Formula	Symmetry	Case	Functional	Remark	Result
NiS2	Pnnm	(100) surface, 18.1 Å film	DFT-LDA	-	work function 5.33 eV
Mg2SeTe	R-3m, No. 166	(10-10) surface, film thickness 10.4 Å	HSE	-	calculated smallest direct gap 1.024 eV
Sc2NiAl4Ge2	I4/mmm	(001) surface, 9.3 Å film	HSEsol	doubtful: it includes the strain energy of another functional's geometry	surface energy 1.22 J/m2
CsRbBr2F2	I4mm	(100) surface, 4.2 Å film	r2SCAN+D3(BJ)	-	ionization energy 5.13 eV
Ir5GaAl4	P4/mmm, No. 123	Ga_Al (q = 0) (site 2 of 2), calculated in a cell of 40 atoms	GGA-PBEsol	-	density of states within about 0.4 eV of the Fermi level 0.391 states/eV per atom
W4MoS6Te4	-	Cl_S (site 2 of 6) in a sheet, on 1 of 18 sublattice sites	r²SCAN	-	substitution energy 1.19 eV
BaSrBiSbO6	R3, No. 146	Ge_Bi, on 1 of 4 sublattice sites	r2SCAN+rVV10	-	net spin moment of the cell 1 μB; largest spin moment on one atom 0.209 μB
Cu3Au-type Pt3Sn	-	(311) surface, film thickness 4.8 Å	r²SCAN	-	mean distance to the nearest neighbour 2.645 Å; distance between the film's outermost nuclei 3.868 Å; shortest distance between two atoms 2.604 Å